Simulation summary

4H-silicon carbide; PET-OMAD-S (machine-learned potential); energy relative to the P3m1 structure -206.5 meV/atom